Simulation summary

We ran DFT (LDA) on C6H6F8O6 (space group C2/c) (at 1 GPa) and found that its effective mass of electrons is 3.05 m_0. We ran rev-vdW-DF2 on C$_{10}$HgMn$_2$O$_{10}$ (space group P$\bar{1}$, #2) and found that its effective mass of electrons is 2.62 m_0. We ran mTASK on C$_6$H$_2$B$_2$Cl$_2$S$_4$ (space group P$\bar{1}$, #2) (at 2 gigapascals) (remark: doubtful) and found that its effective mass of electrons is 1.52 m_0. When GeSb$_4$Se$_7$ (space group P$\bar{3}$m1, #164) is calculated with r2SCAN+rVV10 (remark: doubtful: the gap is so narrow that the bands may be inverted), the effective mass of electrons is 0.14 m_0. When Al$_6$P$_4$SbAs (space group C222, #21) is calculated with PBEsol+D3(BJ) (remark: doubtful), the effective mass of electrons is 0.29 m_0. We ran DFT-PBEsol on Ag2SrCaMg2Si2N6 (space group C2) and found that its effective mass of electrons is 0.36 m_0. We ran DFT-PBEsol on CdAlAsTe (space group R3m, #160) and found that its effective mass of electrons is 0.06 m_0. We ran DFT-PBEsol on layered perovskite K$_2$SrTa$_2$O$_7$ (-2% axial strain in the [110] direction) and found that its effective mass of electrons is 0.42 m_0. We ran DFT-PBEsol on the strontium silver sulfide SrAg$_2$S$_2$ (space group I4$_1$/amd, #141) (-0.75% axial strain in the [100] direction) and found that its effective mass of electrons is 0.23 m_0. When CsIBr$_2$ (space group P6$_3$/mmc, #194) is calculated with DFT-r2SCAN, the effective mass of electrons is 1.20 m_0. We ran DFT-r2SCAN on chalcopyrite AgAlTe$_2$ (+3% isotropic strain within the (100) plane) and found that its effective mass of electrons is 0.14 m_0. When Cs$_2$LiNF$_6$ (space group Fm$\bar{3}$m, #225) (at 9 gigapascals) is calculated with DFT-HSE06, the effective mass of electrons is 1.66 m_0.